Computed values

| Formula | Symmetry | System | Theory | Remark | Result |
|---|---|---|---|---|---|
| BaCuSn₂Ge | I4mm, tetragonal | - | LAK | doubtful: it includes the strain energy of another functional's geometry | ΔH_mix relative to BaCuSn₃ (I4mm) and BaCuGe₃ (I4mm) 12.25 meV atom⁻¹ |
| Cd3GeI8 | R-3m | +1% biaxial strain in the (0001) plane | LDA | - | V/N 34 Å³ per atom |